Simulation summary

According to mBEEF, Nb5B6 (Cmmm) (+1.5% uniaxial strain along [010], other dimensions held) has a D(E) averaged from about 0.4 eV below to about 0.4 eV above EF of 0.290 states/eV per atom.